Simulation summary

Compound, Space group, Theory, E_surf [J m⁻²]
Na2SiS3(100) surface, Cmc2_1, r2SCAN+rVV10, 0.29